First-principles data

amorphous HfO2 with 6.7 OH per 100 Å² of surface, reaction [C4H9S]* + GaMe3 → Me* + [C4H9S]GaMe2 (GaMe3 = trimethylgallium) at a full inhibitor layer of butanethiol (bound by BuSH + OH* → C4H9S* + H2O; 3.3 per nm²), 1.19 nm² cell, gas at 10 Pa
functional: transition-state theory on r2SCAN+rVV10
remark: not checked against measurements; from a constrained structure, not a true saddle; one patch of a glass that a learned potential made; the products lie above the transition state; with estimated vibrations
log10 of the net rate per site in s⁻¹ at 150 °C, ignoring competing reactions: -5.7
log10 of the net rate per site in s⁻¹ at 250 °C, ignoring competing reactions: -5.2
log10 of the net rate per site in s⁻¹ at 350 °C, ignoring competing reactions: -4.8

bare (100) face of TiN, reaction Mo(cht)(CO)3 → C10H7MoO3* + H* (by C-H scission, on the surface's metal atoms; Mo(cht)(CO)3 = tricarbonyl(cycloheptatriene)molybdenum) at a full inhibitor layer of 3-hexyne (bound by hexyne → C6H9* + ½ H2; 2.8 per nm²), 1.78 nm² cell, gas at 10 Pa
functional: transition-state theory on optB88-vdW//r2SCAN+rVV10
remark: not checked against measurements; a product has no bond to the surface, and might desorb; with estimated vibrations
log10 of the net rate per site in s⁻¹ at 150 °C, ignoring competing reactions: -23.2
log10 of the net rate per site in s⁻¹ at 250 °C, ignoring competing reactions: -19.4
log10 of the net rate per site in s⁻¹ at 350 °C, ignoring competing reactions: -16.7

clean ruthenium (0001) surface, reaction Ru(tmm)(CO)3 → Ru(tmm)(CO)2* + CO* (Ru(tmm)(CO)3 = tricarbonyl(trimethylenemethane)ruthenium) at a full inhibitor layer of 1-hexene (bound by BuCHCH2 → C6H11* + ½ H2; 4.4 per nm²), 1.57 nm² cell, gas at 10 Pa
functional: transition-state theory on optB88-vdW//r2SCAN+rVV10
remark: not checked against measurements; an unconfirmed saddle; the inhibitors move aside, over an unknown barrier; the product can fall back, so it assumes a further step that takes 1 s; the top may be a constrained point on the way into the layer; with estimated vibrations
log10 of the net rate per site in s⁻¹ at 150 °C, ignoring competing reactions: -14.0
log10 of the net rate per site in s⁻¹ at 250 °C, ignoring competing reactions: -14.0
log10 of the net rate per site in s⁻¹ at 350 °C, ignoring competing reactions: -14.1

amorphous Ta2O5 with 4.7 OH per nm², carrying the product of O-H* + Ru(EtCp)(NC4H4) → O-Ru(EtCp)* + pyrrole, reaction Ru(EtCp)* + H2 → RuH* + EtCpH, 1.27 nm² cell, gas at 10 Pa
functional: transition-state theory on HSE06-D3(BJ)//r2SCAN+rVV10
remark: not checked against measurements; a lower path may exist; one patch of a glass that a learned potential made; the product can fall back, so it assumes a further step that takes 1 s; the slab has a lower form
log10 of the net rate per site in s⁻¹ at 150 °C, ignoring competing reactions: -13.9
log10 of the net rate per site in s⁻¹ at 250 °C, ignoring competing reactions: -13.3
log10 of the net rate per site in s⁻¹ at 350 °C, ignoring competing reactions: -11.1
log10 of the net rate per site in s⁻¹ at 450 °C, ignoring competing reactions: -8.5

wz-CoO(0001) with 5.7 bridging OH nm⁻², as a model of the native oxide on cobalt, reaction O-H* + MoO2Cl2 → O-MoO2Cl* + HCl at a full inhibitor layer of 3-hexyne (bound by hexyne + H* → C6H11*; 2.8 per nm²), less one molecule per cell,, 1.40 nm² cell, gas at 10 Pa
functional: transition-state theory on rev-vdW-DF2//r2SCAN+rVV10
remark: not checked against measurements; other bonds change too; this method nearly closes the oxide's gap; with estimated vibrations
log10 of the net rate per site in s⁻¹ at 250 °C, ignoring competing reactions: 4.2
log10 of the net rate per site in s⁻¹ at 400 °C, ignoring competing reactions: 4.2
log10 of the net rate per site in s⁻¹ at 550 °C, ignoring competing reactions: 4.1

methylated amorphous SiO2 (a model of SiOCH), with 2.8 Si-CH3 and 1.4 OH per nm², carrying the product of O-H* + Mo(cht)(CO)3 → O-Mo(CO)3(cht·H)*, reaction Mo(CO)3(cht·H)* + H2 → MoH(CO)3* + cht·H2, 1.45 nm² cell, gas at 10 Pa
functional: transition-state theory on HSE06-D3(BJ)//r2SCAN+rVV10
remark: not checked against measurements; a higher saddle may lie on the way; one patch of a glass that a learned potential made; the precursor's own reaction is doubtful; the slab may have a lower form; with estimated vibrations
log10 of the net rate per site in s⁻¹ at 150 °C, ignoring competing reactions: -8.9
log10 of the net rate per site in s⁻¹ at 250 °C, ignoring competing reactions: -6.8
log10 of the net rate per site in s⁻¹ at 350 °C, ignoring competing reactions: -5.3
log10 of the net rate per site in s⁻¹ at 450 °C, ignoring competing reactions: -4.3

β-Si3N4(0001) with 6.0 Cl and 6.0 NH per nm², reaction HfCl4 → HfCl4 (which only trades Cl with the surface, and is left with no bond to it), 1.50 nm² cell, gas at 10 Pa
functional: transition-state theory on optB88-vdW//r2SCAN+rVV10
remark: r2SCAN+rVV10 missed its lab check on sticking probabilities; a product has no bond to the surface, and might desorb; the product can fall back, so it assumes a further step that takes 1 s
log10 of the net rate per site in s⁻¹ at 150 °C, ignoring competing reactions: -14.9
log10 of the net rate per site in s⁻¹ at 250 °C, ignoring competing reactions: -12.1
log10 of the net rate per site in s⁻¹ at 350 °C, ignoring competing reactions: -10.3
log10 of the net rate per site in s⁻¹ at 450 °C, ignoring competing reactions: -9.9

bare Pt(111), reaction Hf(NMe2)4 → C8H23HfN4* + H* (by C-H scission; Hf(NMe2)4 = tetrakis(dimethylamido)hafnium) at a full inhibitor layer of butylphosphonic acid (bound by BuPO3H2 → PC4H10O3* + ½ H2; 4.8 per nm²), less one molecule per cell,, 1.67 nm² cell, gas at 10 Pa
functional: transition-state theory on optB88-vdW//r2SCAN+rVV10
remark: not checked against measurements; other bonds change too; the reference layer relaxed to a lower form; with estimated vibrations
log10 of the net rate per site in s⁻¹ at 150 °C, ignoring competing reactions: -13.2
log10 of the net rate per site in s⁻¹ at 250 °C, ignoring competing reactions: -11.7
log10 of the net rate per site in s⁻¹ at 350 °C, ignoring competing reactions: -10.8

clean tungsten (110) surface, reaction [C2H5O]* + HfI4 → I* + [C2H5O]HfI3 at a full inhibitor layer of ethanol (bound by EtOH → C2H5O* + ½ H2; 6.7 per nm²), 1.48 nm² cell, gas at 10 Pa
functional: transition-state theory on optB88-vdW//r2SCAN+rVV10
remark: not checked against measurements; a lower path may exist; from a constrained structure, not a true saddle; the separated products may be too high; the top may be a constrained point on the way into the layer; with estimated vibrations
log10 of the net rate per site in s⁻¹ at 150 °C, ignoring competing reactions: -8.4
log10 of the net rate per site in s⁻¹ at 250 °C, ignoring competing reactions: -7.2
log10 of the net rate per site in s⁻¹ at 350 °C, ignoring competing reactions: -6.3

clean copper (111) surface, reaction [C4H7O2]* + HfCp(NMe2)3 → NMe2* + [C4H7O2]Hf(C5H5)(NMe2)2* (HfCp(NMe2)3 = (cyclopentadienyl)tris(dimethylamido)hafnium) at a full inhibitor layer of butanoic acid (bound by nPrCOOH → C4H7O2* + ½ H2; 6.1 per nm²), less one molecule per cell,, 1.48 nm² cell, gas at 10 Pa
functional: transition-state theory on optB88-vdW//r2SCAN+rVV10
remark: not checked against measurements; a structure isn't fully relaxed; a surface atom is drawn up, over an unknown barrier; from a constrained structure, not a true saddle; the final products' energy is unknown; with estimated vibrations
log10 of the net rate per site in s⁻¹ at 150 °C, ignoring competing reactions: -35.9
log10 of the net rate per site in s⁻¹ at 250 °C, ignoring competing reactions: -29.6
log10 of the net rate per site in s⁻¹ at 350 °C, ignoring competing reactions: -25.2

Si(110), with one H on each top Si atom, reaction Si-H* + Ge2H6 → Si-GeH3* + GeH4, 1.25 nm² cell, gas at 10 Pa
functional: transition-state theory on HSE06-D3(BJ)//r2SCAN+rVV10
remark: r2SCAN+rVV10 missed its lab check on sticking probabilities; a lower path may exist; an upper limit; with estimated vibrations
log10 of the net rate per site in s⁻¹ at 150 °C, ignoring competing reactions: -24.3
log10 of the net rate per site in s⁻¹ at 250 °C, ignoring competing reactions: -19.5
log10 of the net rate per site in s⁻¹ at 350 °C, ignoring competing reactions: -16.2
log10 of the net rate per site in s⁻¹ at 450 °C, ignoring competing reactions: -13.9

amorphous Al2O3 with 7.2 OH per 100 Å² of surface, reaction O-H* + MoO2(acac)2 → O-MoO2(acac)* + Hacac (MoO2(acac)2 = bis(acetylacetonato)dioxomolybdenum) at a full inhibitor layer of (dimethylamino)trimethylsilane (bound by SiMe3(NMe2) + H* → SiC3H9* + C2H7N; 2.7 per nm²), less one molecule per cell,, 1.11 nm² cell, gas at 10 Pa
functional: transition-state theory on r2SCAN+rVV10
remark: not checked against measurements; crowded by its periodic images; one patch of a glass that a learned potential made; the slab has a lower form; with estimated vibrations
log10 of the net rate per site in s⁻¹ at 150 °C, ignoring competing reactions: 1.3
log10 of the net rate per site in s⁻¹ at 250 °C, ignoring competing reactions: 1.5
log10 of the net rate per site in s⁻¹ at 350 °C, ignoring competing reactions: 0.7